According to PBEsol on rescaled r²SCAN geometries, B trapped at a vacancy of P in MoP [P-6m2] (remark: not checked against measurements) has a log10 of the vacancies per host atom needed to trap half of the B (100 °C) of -58.3, a log10 of the vacancies per host atom needed to trap half of the B (400 °C) of -32.5 and a log10 of the vacancies per host atom needed to trap half of the B (800 °C) of -20.6.

At the r²SCAN+rVV10 on rescaled r²SCAN geometries level, B at a vacancy trap on the Si sublattice of niobium silicide (NbSi2) [P6_222] (remark: not checked against measurements) shows a log10 of the vacancies per host atom needed to trap half of the B (100 °C) of -26.3, a log10 of the vacancies per host atom needed to trap half of the B (400 °C) of -15.2 and a log10 of the vacancies per host atom needed to trap half of the B (800 °C) of -10.1.